Computed values

Q: What does r2SCAN give for the (001) surface of W2MoSi6 (space group C222) (6.6 Å film)?
A: The WF is 4.3 eV.

Q: What does PBE give for neutral As on the Ga site (As_Ga) in InGaAlAs3 (space group P3m1) (24-atom cell, from the pure elements)?
A: The formation energy E_f is 1.7 eV.

Q: What does TPSS give for YSc2Al2N5 (space group Immm) (remark: doubtful: it includes the strain energy of another functional's geometry)?
A: The energy relative to the composition-weighted average of YSc4N5 and YAl4N5 in their Immm forms is 104.4 meV/atom.

Task: estimate the HSE06@PBE result for a sheet of 1T-HfS2 (space group P-3m1) (1 layer).
Answer: ionization potential (IP) 6.9 eV

Q: What does LDA give for a Cl-on-S substitution (Cl_S) in RbLiS (space group P4/nmm) (1 in 8) (remark: doubtful: it includes the strain energy of another functional's geometry)?
A: The energy of substitution is 0.5 eV.

Q: What does LDA give for ordered AgMg1.5Zn0.5 (space group P63/mmc)?
A: The density of states N(E) averaged over approximately EF ± 0.4 eV is 0.251 states/eV per atom.

Q: What does SevenNet-0+D3(BJ) (machine-learned potential) give for ordered Sn0.5Si0.5O2 (space group Cmmm)?
A: The V/N is 10 Å3/atom.

Q: What does PBEsol+SOC give for A15 V3Ir (space group Pm-3n)?
A: The density of states N(E) averaged over approximately EF ± 0.4 eV is 0.867 states/eV per atom.